| crystal | system | method | kinetic energy of the As along the normal (at 142.08 fs) [eV] | kinetic energy of the As along the normal (at 178.83 fs) [eV] |
|---|---|---|---|---|
| uncovered InAs(110) substrate | recoil ejection of As from the surface, PKA: outermost As with 3 As–In bonds to the surface, E_PKA = 6.863 eV, direction: outward normal, cell: 1.57 nm², temperature: 0 K, one trajectory | r2SCAN molecular dynamics | 0.86 | 0.69 |